Calculated properties

Compound  Space group  Case  Theory  Remark  Result
Ho$_2$W$_3$O$_{12}$  R-3c  Cu interstitial (Cu$_{i}$)  r2SCAN, against HSE06's band edges  4f levels left out  position of the defect's donor level below E$_{CBM}$ 1.04 eV; acceptor ionization energy ΔE$_A$ from the valence band edge 5.27 eV; ionization energy of the deepest defect level, measured from the nearer band edge 1.42 eV
CaMg$_4$O$_5$  C2/m  Cu interstitial (Cu$_{i}$)  r2SCAN, against HSE06's band edges  -  position of the defect's donor level below E$_{CBM}$ 0.52 eV; acceptor ionization energy ΔE$_A$ from the valence band edge 5.72 eV; ionization energy of the deepest defect level, measured from the nearer band edge 1.13 eV
clinoenstatite (MgSiO3)  P21/c  interstitial Cl  r2SCAN, against HSE06's band edges  -  position of the defect's donor level below E$_{CBM}$ 4.20 eV; acceptor ionization energy ΔE$_A$ from the valence band edge 2.53 eV; ionization energy of the deepest defect level, measured from the nearer band edge 2.53 eV
ordered Mg$_{0.8}$Zn$_{0.2}$O  I4/m  Cr substituting for Mg (CrMg)  r2SCAN, against HSE06's band edges  -  position of the defect's donor level below E$_{CBM}$ 0.75 eV; energy depth of the deepest Cr-related level 0.80 eV
ZnBeTe$_2$  R3m  H interstitial (H$_{i}$)  r2SCAN+rVV10, against HSE06's band edges  -  position of the defect's donor level below E$_{CBM}$ 2.07 eV; acceptor ionization energy ΔE$_A$ from the valence band edge 0.52 eV; ionization energy of the deepest defect level, measured from the nearer band edge 0.52 eV; formation energy of interstitial H⁺ with the Fermi level at the valence band maximum 1.54 eV
Sr$_2$Sc$_2$O$_5$  Ima2  N substituting for O (NO)  r2SCAN, against HSE06's band edges  -  position of the defect's donor level below E$_{CBM}$ 3.29 eV; acceptor ionization energy ΔE$_A$ from the valence band edge 1.95 eV; energy depth of the deepest N-related level 1.95 eV
Sn$_3$O$_2$Br$_2$  Cmcm  H interstitial (H$_{i}$)  r2SCAN+rVV10, against HSE06's band edges  -  position of the defect's donor level below E$_{CBM}$ 1.01 eV; acceptor ionization energy ΔE$_A$ from the valence band edge 1.32 eV; ionization energy of the deepest defect level, measured from the nearer band edge 1.01 eV; formation energy of interstitial H⁺ with the Fermi level at the valence band maximum 0.29 eV
Au3TaTe4  P-43m  interstitial H  r2SCAN+rVV10, against HSE06's band edges  -  position of the defect's donor level below E$_{CBM}$ 1.49 eV; acceptor ionization energy ΔE$_A$ from the valence band edge 0.26 eV; ionization energy of the deepest defect level, measured from the nearer band edge 0.26 eV; formation energy of interstitial H⁺ with the Fermi level at the valence band maximum 1.46 eV
Li$_2$HgAl$_2$S$_5$  C2  P substituting for S (PS)  r2SCAN, against HSE06's band edges  -  position of the defect's donor level below E$_{CBM}$ 1.96 eV; acceptor ionization energy ΔE$_A$ from the valence band edge 2.01 eV; ionization energy of the deepest defect level, measured from the nearer band edge 1.51 eV; acceptor PL peak energy 1.47 eV; classical carrier capture barrier ΔE$_b$ 0.98 eV
orthorhombic LuAlO$_3$  -  Si substituting for Al (SiAl)  r2SCAN, against HSE06's band edges  -  position of the defect's donor level below E$_{CBM}$ 1.14 eV; acceptor ionization energy ΔE$_A$ from the valence band edge 6.62 eV; ionization energy of the deepest defect level, measured from the nearer band edge 1.14 eV
SiS$_2$  Pn-3m  B substituting for Si (BSi)  r2SCAN, against HSE06's band edges  -  position of the defect's donor level below E$_{CBM}$ 2.72 eV
Y$_2$MgGeO$_6$  P2$_1$/c  Au interstitial (Au$_{i}$)  r2SCAN, against HSE06's band edges  -  position of the defect's donor level below E$_{CBM}$ 1.99 eV; acceptor ionization energy ΔE$_A$ from the valence band edge 4.72 eV; ionization energy of the deepest defect level, measured from the nearer band edge 1.99 eV